PBEsol on HSE06 geometries predicts that an interstitial Li atom paired with a Ca-for-Ga substitution (Li_i–Ca_Ga) in beta-Ga2O3 (C2/m) (charge state +1, total spin 1/2, Ga site with CN = 6 (avg. Ga–O 2.00 Å), point group ≈ C1) has a total calcium spin population of 0.00 electrons, a total gallium spin population of -0.01 electrons, a total lithium spin population of 0.00 electrons and a total oxygen spin population of 1.02 electrons.
PBEsol on HSE06 geometries gives Ca on Ga's site next to Mg on Ga's site in wurtzite GaN (P63mc) (charge 0, spin 1, about C1 symmetry) a total calcium spin population of 0.06 electrons, a total gallium spin population of 0.00 electrons, a total magnesium spin population of 0.00 electrons and a total nitrogen spin population of 1.93 electrons.